First-principles data

With HSE06, we obtain for a substitutional vanadium impurity at the Ta site in B-ditantalum pentoxide (atoms exchanged with reservoirs of the pure elements) (remark: a hybrid suits this metal reservoir poorly; not checked against measurements) a formation energy at the VBM for charge state -3 of 12.79 eV.

Calculations on an isolated neutral Ca–Pd atom pair (lowest-energy electronic solution found, head-on encounter, energy as E_CM) with scalar-relativistic ωB97M-V (remark: not checked against measurements) yield a minimum interatomic separation R_min in a collision at 1000 eV of 0.587 Å and a minimum interatomic separation R_min in a collision at 3000 eV of 0.4005 Å.

With r2SCAN, we obtain for the (111) ISF in Si (elemental silicon) (space group Fd-3m, cubic) (2% in-plane biaxial compression) (remark: not checked against measurements) a fault energy per unit area of 29.0 mJ/m².

Calculations on the 61° (2 4 -3)/(-1 -5 3) asymmetric grain boundary in C54-TiSi₂ (a < b < c setting) with LAK + Landauer transport (remark: the same calculation in r2SCAN missed its lab check on pure metals' clean boundaries) yield an ASR (area-specific resistance) of 2.09 fΩ m², a mean electron reflection probability for incidence from the (2 4 -3) grain of 57.2 %, a mean electron reflection probability for incidence from the (-1 -5 3) grain of 56.5 % and an areal Landauer conductance of 0.2716 ×10¹⁵ S/m².

With DD-r²SCAN, we obtain for a substitutional Mo impurity at the Ga site (MoGa) in wurtzite gallium mononitride (space group P6₃mc, hexagonal) (lowest formation energy configuration for each q) (remark: not checked against measurements) a defect relaxation volume in charge state +3 at E_F = E_VBM of 7.7 Å^3, a charge-state +3 relaxation volume, Fermi level pinned to the conduction band edge of 25.8 Å^3, a change in formation energy per unit tensile biaxial strain in the (001) plane for charge state +3 with the Fermi level at the valence band maximum of -266 meV/% and a strain sensitivity of the charged-state formation energy at the VBM, q = +3, uniaxial tensile stress along [100], signed per unit tensile strain of -89 meV/%.

With r²SCAN+rVV10, we obtain for La–Si co-doped polar o-phase ZrO₂ (Pca2_1) with La on 6.25% and Si on 3.12% of cation sites, compensated by vacancies on 1.56% of O sites (σ = 0, Zr₂₉La₂SiO₆₃ SQS (one configuration), monodomain, direction 1 = longest axis, direction 3 = +P defined from the fluorite structure) (remark: not checked against measurements) an e33 of -1.49 C/m², an e31 of -1.11 C/m², an e32 of -1.85 C/m², an e15 of 0.48 C/m² and an e24 of 0.84 C/m².

With r²SCAN+rVV10, we obtain for a free-standing (101)-oriented anatase TiO₂ film (I41/amd, 4 cation layers thick) (2×1 slab, coverage of 2 NH₃ per 39 Å² on each face) (remark: not checked against measurements; sensitive to the arrangement of H) a magnitude of the vacuum-level step across the film of 0.01 eV and an ionisation energy change ΔIE from the bare film (bulk band-edge reference, two-face average) of -3.01 eV.

Calculations on the reaction Mo(cht)(CO)3 → C10H7MoO3* + H* (by C-H scission, on the surface's metal atoms; Mo(cht)(CO)3 = tricarbonyl(cycloheptatriene)molybdenum) on clean (100) surface of TiN (cell footprint 1.16 nm², gas pressure set to 10 Pa) with transition-state theory on r²SCAN+rVV10 (remark: this method missed its lab check on sticking probabilities; the adsorbed molecule has a nearly broken bond; with estimated vibrations) yield a lg(A/s⁻¹) for the forward reaction of the adsorbed reactant, T = 250 °C of 12.3 and a log10 of the rate constant from the adsorbed state in s⁻¹ at 250 °C of -2.5.

Calculations on an O atom (bonded to 4 In at 2.17 to 2.23 Å) in amorphous In2O3 (defect-free, quenched sample 2) with r²SCAN with semicore states (remark: such values missed their lab check; a learned potential made the glass) yield a ¹⁷O QCC (C_Q) of 2.64 MHz.

Calculations on an O atom (bonded to 2 In and 2 Zn; 2.51 Å from the defect) at an O vacancy (charge 0; the missing O was bonded to 2 In and 1 Zn; nearest metals In at 1.8 Å, In at 1.9 Å, Zn at 2.0 Å, Ga at 3.0 Å and Zn at 3.4 Å) in amorphous InGaZnO₄ quenched at 3 K/ps with r2SCAN (remark: not checked against measurements; a learned potential made the glass; with the core hole its sign may differ) yield an initial-state oxygen 1s core-electron binding energy minus its mean value in the film without defects of -0.06 eV and a change in the atom's initial-state O 1s binding energy on introducing the defect of 0.25 eV.

Calculations on an isolated neutral Be–In atom pair (most stable electronic state found, E = 0 for the dissociated atoms) with scalar-relativistic ωB97M-V (remark: not checked against measurements) yield an E_int at R = 1.5 Å of 6.663 eV, an E_int at R = 1.6 Å of 4.669 eV, an E_int at R = 1.8 Å of 2.181 eV, an E_int at R = 2 Å of 0.694 eV, an E_int at R = 2.2 Å of -0.014 eV and an E_int at R = 2.4 Å of -0.301 eV.

With rev-vdW-DF2, we obtain for the reaction Al(iPr-amd)Cl2* → Al(iPr-amd)Cl* + Cl* on Al/Co-terminated CoAl(110) (iPr-amd: N,N'-diisopropylacetamidinate) (remark: this method missed its lab check) an E_a,app (from the gas-phase reactant) of -1.47 eV.

Calculations on one impact of a neutral 15 eV Ar atom on fluorinated monoclinic HfO2(-111), with 18.3 F per nm² (incident along the normal, aimed at a point 0.1 Å from the highest Hf atom, on a line that passes 0.54 Å from F 1.8 Å above the top and 0.10 Å from Hf at the top, slab at 0 K) with r²SCAN molecular dynamics (remark: not checked against measurements; the total energy wasn't well conserved; one trajectory, not a mean) yield a final translational energy E_f of scattered Ar of 2.03 eV and a ratio of outgoing to incoming kinetic energy for scattered argon of 13.5 %.

With B3LYP-D4/C-PCM, we obtain for the GaN model cluster Ga(OH)₂(H₂O)-NHGa(OH)₂(H₂O) at the first transition state of its gallium–nitrogen bond cleavage by NH₃ in aqueous medium (3 further explicit waters, etchant at 1 mol/L, a path on which the metal first binds the new group; at this point: Ga-N forms) a r(Ga–N_leaving) of 1.977 Å, an imaginary-mode frequency ν_i (magnitude) of 92 cm⁻¹, a length of the partially formed Ga-N bond of 3.049 Å and an entering group–reaction centre–leaving group angle of 74 degrees.

Calculations on the band of the symmetric N-H stretch of hydrogen-bonded NH2 bonded to Si (one mode per cell) at the reacting site after the step N-H* + MoCl5 → N-MoCl4* + HCl on β-Si₃N₄(0001) surface terminated with 6.0 NH₂ and 6.0 NH per nm² (computational cell 1.5 nm² in area) with rev-vdW-DF2 (remark: the product may have lower forms) yield an avg. bond length (stretching bonds) of 1.025 Å.

With r²SCAN+rVV10, we obtain for the reaction Si-H + H2O → Si-OH + H2 of one molecule with one Si-H bond in amorphous H₁₂Si₁₀₈ (a-Si:H, 10 at.% H) (at one 1.5 Å bond picked for a low transition state, with the attacked Si bonded to H at 1.50, Si at 2.32, Si at 2.37 and Si at 2.38 Å, and the leaving H to 1 Si) (remark: barely checked against measurements; a learned potential made the glass; other bonds change too; some cells of the glass have a lower form; probably about 0.2 eV too low, to judge by coupled cluster on molecules) a transition-state energy relative to the gas-phase molecule and pristine glass of 1.40 eV.

With HSE06 on r²SCAN+rVV10 geometries, we obtain for P42/nmc tetragonal ZrO₂ containing 12.5% scandium and 12.5% niobium on the metal sites (relaxed lattice parameters and positions (zero stress), one Zr₂₄Sc₄Nb₄O₆₄ SQS, no configurational averaging) (remark: the same calculation in r2SCAN+rVV10 missed its lab check) a relative energy (polar Pca2_1 phase = 0) of 24.9 meV per formula unit.

With ωB97M-V/SMD//B3LYP-D4, we obtain for the aqueous cleavage of the B-O bond of B(OH)2-OB(OH)2 (a cluster model of B2O3) by acid hydrolysis with H3O⁺ (3 further explicit waters, etchant at 1 mol/L, associative path) (remark: this method missed its lab check; probably too high, as the hydronium must stay beside the bond) a Gibbs energy ΔG of the post-reactive complex relative to the reactants at infinite separation (25 °C) of 28.5 kJ/mol.

Calculations on Cl at the [1-10]-tilt Σ3 (111) symmetric grain boundary in bcc Mo (dopant on Mo site, 1.45 dopant atoms/nm²) with r²SCAN + Landauer transport (remark: this method missed its lab check on pure metals' clean boundaries; may not be converged) yield a solute contribution to the specific grain boundary resistance of 0.086 fΩ m², an ASR (area-specific resistance) of 0.873 fΩ m², an average electron reflection coefficient of 51.4 % and an areal Landauer conductance of 0.5889 ×10¹⁵ S/m².

Calculations on rutile TiO₂ with 1 Ti replaced by Al and 1 interstitial lithium in a supercell of 16 formula units (most stable ordering identified (Cm), optimized at zero stress, undistorted rutile axes labeled so that a ≤ b) with LDA (remark: not checked against measurements; the rutile cell can't hold a distortion that may lower it) yield a unit cell parameter a of 4.533 Å, a unit-cell dimension b of 4.598 Å, a unit-cell dimension c of 2.909 Å, a formula-unit volume of 30.31 Å^3 and a maximum deviation of the cell angles from 90° of 0.3 degrees.

With r2SCAN, we obtain for an O atom (bonded to 2 In and 2 Zn; 2.94 Å from the defect) at an O vacancy (charge +2; the missing O was bonded to 3 In; nearest metals In at 2.3 Å, In at 2.5 Å, In at 3.0 Å, In at 3.2 Å and In at 3.3 Å) in amorphous In-Ga-Zn oxide (In:Ga:Zn = 5:1:6) (remark: such values missed their lab check; a learned potential made the glass; includes a lasting rearrangement of the glass) a ¹⁷O QCC (C_Q) of -1.90 MHz and a quadrupolar asymmetry parameter η_Q of 0.62.

Calculations on the reaction Hacac → acac* + H* (by O-H scission; Hacac = acetylacetone (enol)) on m-ZrO₂(-111) hydroxylated with 4.5 bridging OH nm⁻² (1.33 nm² of surface per supercell) with ωB97M-V//r²SCAN+rVV10 (remark: r2SCAN+rVV10 missed its lab check on barriers; a lower path may exist) yield an E_TS − E_IS, with the adsorbed state as initial state (IS) of 0.14 eV and an apparent barrier (transition state vs. separated reactants) of -1.20 eV.

With a collision-limit estimate on r²SCAN-D4//PBE0-D3(BJ), we obtain for the gas-phase reaction HfCl3(NHiPr) → HfCl3 + NHiPr (remark: not checked against measurements) a maximum possible log10 k∞ at 200 °C, k∞ in s⁻¹ of -25.8, a maximum possible log10 k∞ at 300 °C, k∞ in s⁻¹ of -17.8 and a maximum possible log10 k∞ at 400 °C, k∞ in s⁻¹ of -12.2.

With HSE06 + Boltzmann transport with a constant mean free path, we obtain for C15 YIr2 (space group Fd-3m) (r2SCAN structure) (remark: not checked against measurements) a Δρ_⊥/ρ_0 (orbital, averaged over three axes, Bλ = 100 T·nm) of 4.6 %, a Δρ_⊥/ρ_0 (orbital, averaged over three axes, Bλ = 1000 T·nm) of 90 %, an orbital Δρ_∥/ρ_0 averaged over three axes at Bℓ = 100 T·nm of 1.2 % and an orbital Δρ_∥/ρ_0 averaged over three axes at Bℓ = 1000 T·nm of 18 %.